{"compound": "Li2Mn3F8", "space_group": "P-1", "method": "r2SCAN+U", "density [g/cm³]": 3.62, "energy above competing phases [meV/atom]": 22}
{"compound": "Ga7AlO12", "space_group": "P-1", "method": "r2SCAN", "volume [Å³/atom]": 10.3}
{"compound": "SmCuAl", "space_group": "P-62m", "method": "r2SCAN", "root-mean-square Fermi velocity [10⁵ m/s]": 3.21, "plasma frequency along a [eV]": 2.67, "plasma frequency along b [eV]": 2.67, "plasma frequency along c [eV]": 3.65}
{"compound": "Ba3Pd2As3", "space_group": "Cmcm", "method": "r2SCAN+rVV10", "density [g/cm³]": 6.52, "energy above competing phases [meV/atom]": 28, "cohesive energy [eV/atom]": 4.20, "states at Fermi level [per eV per atom]": 0.27}